First-principles data

Task: estimate the r2SCAN+rVV10 result for MoCl5 adsorbate on β-phase Si3N4(0001) with 6.0 F and 6.0 NH per nm² (undissociated, 0.67 molecules/nm²).
Answer: shortest bond from adsorbate Mo to surface F 2.56 Å, shortest hydrogen bond (N-H···Cl, from the surface's H to the acceptor) 2.51 Å and largest change in Mo-Cl bond length on adsorption 0.081 Å